Computed values

| formula | space group | functional | magnetic moment per atom [Bohr magnetons per atom] |
|---|---|---|---|
| Sc16Ge11I | P-4 | r2SCAN meta-GGA | 0.11 |
| triclinic Ba4Ce3O9(O2) | #2 | r2SCAN meta-GGA | 0.00 |